Calculated properties

HSE06 run on ScVAu4 [P4/mmm, No. 123], (110) surface, 9.7 Å film finished: N(E) within ~0.2 eV of EF = 0.363 states/eV per atom, maximum spin magnetic moment on a single atom = 2.643 μB
optPBE-vdW run on Zr6CuAs2 [P-62m, No. 189] finished: N(E) within ~0.2 eV of EF = 0.963 states/eV per atom
PBEsol run on Ca2Au6Sb, (10-10) film, about 11 Å thick (on the ordered crystal's own axes), with Ag for the outermost Au finished: N(E) within ~0.2 eV of EF = 0.399 states/eV per atom
HSE06 run on Ti2Ni3 [Cmcm, No. 63] finished: N(E) within ~0.2 eV of EF = 0.463 states/eV per atom
PBEsol run on Sc8AgGa2 [C2/m, No. 12], (110) surface, 4.4 Å film finished: N(E) within ~0.2 eV of EF = 1.550 states/eV per atom
r²SCAN run on Sc3CP [Cmcm, No. 63], (110) surface, 6.6 Å film finished: N(E) within ~0.2 eV of EF = 0.857 states/eV per atom
r²SCAN+SOC run on La2AsTe [P4/mmm], (110) surface, 6.3 Å film finished: N(E) within ~0.2 eV of EF = 0.505 states/eV per atom
HSE06 run on La4YSe5 [I4/mmm, No. 139] finished: N(E) within ~0.2 eV of EF = 0.478 states/eV per atom
PBEsol run on YAuCuSi2, thin film exposing the (100) face, about 10 Å thick, with Pd for the outermost Au finished: N(E) within ~0.2 eV of EF = 0.368 states/eV per atom
HSE06 run on Sc2CoGa, thin film exposing the (110) face, about 9 Å thick, with Cu for the outermost Ga finished: N(E) within ~0.2 eV of EF = 0.678 states/eV per atom
PBEsol run on Pd2Al [Pnma, No. 62], (001) surface, 11.7 Å film finished: N(E) within ~0.2 eV of EF = 0.414 states/eV per atom
TM run on La3PtTe2 [I4/mmm] finished: N(E) within ~0.2 eV of EF = 0.963 states/eV per atom
LDA run on YNiSiN [P4/nmm, No. 129] finished: N(E) within ~0.2 eV of EF = 0.383 states/eV per atom
HSE06 run on Ta8Ni [I4/mmm, No. 139], (110) surface, 6.7 Å film finished: N(E) within ~0.2 eV of EF = 0.985 states/eV per atom
HSE06 run on SrCo2GeN [Cmcm], (100) surface, 5.8 Å film finished: N(E) within ~0.2 eV of EF = 0.443 states/eV per atom
r²SCAN-L run on TaSn3S6Se2 [Pm, No. 6], two-dimensional structure, 2 layers finished: N(E) within ~0.2 eV of EF = 0.152 states/eV per atom
BEEF-vdW run on SrIrCoB2 [I-4m2, No. 119], (100) surface, 3.7 Å film (remark: doubtful) finished: N(E) within ~0.2 eV of EF = 0.550 states/eV per atom
mTASK run on ScPdAuZn [F-43m, No. 216] finished: N(E) within ~0.2 eV of EF = 0.402 states/eV per atom, mean magnitude of the group velocity on the Fermi surface = 8.285 10⁵ m/s
r²SCAN+rVV10 run on BaMnFeP2 [I-4m2], (100) surface, 7.6 Å film finished: N(E) within ~0.2 eV of EF = 0.391 states/eV per atom, degree of spin polarisation around EF = 51.62 %, maximum spin magnetic moment on a single atom = 3.147 μB
HSE03 run on Nb5Mo4 [I4/mmm, No. 139], (101) surface, 12.1 Å film finished: N(E) within ~0.2 eV of EF = 0.765 states/eV per atom
PBEsol run on Ta6Nb, thin film exposing the (100) face, about 10 Å thick ({210} on the underlying cubic axes), with V for the outermost Ta finished: N(E) within ~0.2 eV of EF = 1.282 states/eV per atom
SG4 run on UB2C [Pmma], (001) surface, 12.2 Å film finished: N(E) within ~0.2 eV of EF = 1.159 states/eV per atom
r²SCAN run on Ti3B4 [Immm, No. 71], (100) surface, 4.5 Å film finished: N(E) within ~0.2 eV of EF = 0.676 states/eV per atom
MS-PBEl run on SnTe3 [P4/mmm], (110) surface, 12.6 Å film (remark: doubtful) finished: N(E) within ~0.2 eV of EF = 0.423 states/eV per atom
BLYP run on Ti2Cr [I4/mmm, No. 139], (101) surface, 14.5 Å film finished: N(E) within ~0.2 eV of EF = 1.678 states/eV per atom
r²SCAN run on CaZrIr2Al [I-4m2, No. 119], (100) surface, 4.2 Å film (remark: doubtful) finished: N(E) within ~0.2 eV of EF = 0.652 states/eV per atom
r²SCAN run on Mn2B [I4/mcm], (100) surface, 10.0 Å film finished: N(E) within ~0.2 eV of EF = 0.771 states/eV per atom, degree of spin polarisation around EF = 3.92 %, maximum spin magnetic moment on a single atom = 3.449 μB
PBEsol run on Pd5Se [C2/m, No. 12], (010) surface, 6.5 Å film finished: N(E) within ~0.2 eV of EF = 0.891 states/eV per atom
PBEsol run on Sc2Ru3Al [Cmmm], (010) surface, 13.1 Å film finished: N(E) within ~0.2 eV of EF = 0.933 states/eV per atom
HSE06 run on RuIr8 [I4/mmm, No. 139], (110) surface, 22.9 Å film finished: N(E) within ~0.2 eV of EF = 0.702 states/eV per atom
r²SCAN+SOC run on Ag2Cu3 [P4/mmm, No. 123], (110) surface, 7.9 Å film (remark: doubtful) finished: N(E) within ~0.2 eV of EF = 0.346 states/eV per atom
r²SCAN+SOC run on HgSnBi2 [Fm-3m, No. 225], (110) surface, 5.4 Å film (remark: doubtful) finished: N(E) within ~0.2 eV of EF = 0.403 states/eV per atom